BaCu2Al (space group C2/m)
functional: DFT (PBEsol)
remark: doubtful
density of states within about 0.4 eV of the Fermi level: 0.602 states/eV per atom

Y2PtSi3 (space group P6/mmm), Ge substituting for Si, 1 in 12
functional: DFT (PBEsol)
density of states within about 0.4 eV of the Fermi level: 0.333 states/eV per atom

TaPd9Ga2 (space group P4/mmm), Al(Ga) defect, 1 in every 8 substituted
functional: r²SCAN+rVV10
density of states within about 0.4 eV of the Fermi level: 0.425 states/eV per atom

Ba8Sr6Ir (space group R-3)
functional: DFT (r2SCAN)
density of states within about 0.4 eV of the Fermi level: 1.229 states/eV per atom

Ti5Ge3 (space group P-31m)
functional: DFT (LDA)
density of states within about 0.4 eV of the Fermi level: 0.779 states/eV per atom

CuVO3 (space group Im-3)
functional: DFT (r2SCAN)
remark: doubtful: the average over energy may be far from the value at the Fermi level itself, and can even change the other way
density of states within about 0.4 eV of the Fermi level: 0.505 states/eV per atom

MoCo5PtAl (space group Amm2), Co(Mo)^{×} defect, supercell size: 32 atoms
functional: DFT (r2SCAN)
remark: doubtful
density of states within about 0.4 eV of the Fermi level: 0.899 states/eV per atom
spin polarisation near the Fermi level: -44.86 %
net spin moment of the cell: 26.34 μB
largest spin moment on one atom: 1.911 μB

Ba2AgZn3Sn4 (space group P-4m2), neutral Sn vacancy (site 3 of 3), 30-atom cell
functional: r²SCAN+SOC
density of states within about 0.4 eV of the Fermi level: 0.369 states/eV per atom